DFT results

With DFT (r2SCAN), we obtain for Fe3CoB4 (Pm, no. 6) a volume of 8 Å³ per atom.

Calculations on Nb2MoO6 (P2/c, no. 13) with r²SCAN+U yield a density of 5.84 g/cm³ and an energy above competing phases of 72 meV/atom.

With r²SCAN+rVV10, we obtain for Ag2InGaTe2Se2 (C2, no. 5) a bulk modulus of 50 GPa.

Calculations on BaLaZnRuO6 (P1, no. 1) with DFT (r2SCAN) yield a bulk modulus of 151 GPa.

Calculations on rocksalt BaO with r²SCANh yield a volume of 21 Å³ per atom.

With hybrid DFT (HSE06), we obtain for (NO)(BrF4) (I4cm, no. 108) a theoretical least direct gap of 3.33 eV.

Calculations on Pr3CoO6 (Cmc2_1, no. 36) with r²SCAN+U (remark: 4f moments left out) yield a largest atomic moment of 2.79 μB, a magnetisation of 0.30 T and a lead of parallel spins over the best other order of 1 meV per magnetic atom.

Calculations on (SeOF3)(PF6) (Pnma) with r²SCAN+rVV10 yield an energy of formation of -2.1 eV per atom.